Task: estimate the optB86b-vdW result for ZrTi (space group P-3m1) (remark: doubtful: it includes the strain energy of another functional's geometry).
Answer: heat of formation 0.06 eV/atom

Q: What does GGA-PBE give for Nb3TiO8 (space group Cmmm)?
A: The density of states N(E) averaged over approximately EF ± 0.4 eV is 0.519 states/eV per atom.